Calculated properties

* monoclinic CdPtO₄H₂ (space group C2/m), temperature: 300: Boltzmann equation in PET-MAD, on a structure that the potential relaxed and DFT didn't coherence (tunnelling) conductivity normalised to total κL at 300 K (BTE, MLIP force constants) 0.72 %, fraction of the scattering of heat-carrying phonons arising from four-phonon (4ph) processes at 300 K in a Boltzmann transport calculation with a machine learning interatomic potential (MLIP) 10.6 %, phonon MFP at 50% of cumulative κL at 300 K from the Boltzmann transport equation with an MLIP 77.7 nm, lattice contribution to the a-axis thermal conductivity at 300 K (MLFF + BTE) 8.15 W/(m·K), bb component of the lattice thermal conductivity tensor at 300 K (BTE with MLIP force constants) 27.81 W/(m·K), lattice thermal conductivity along the c axis at 300 K (BTE, MLIP) 19.74 W/(m·K)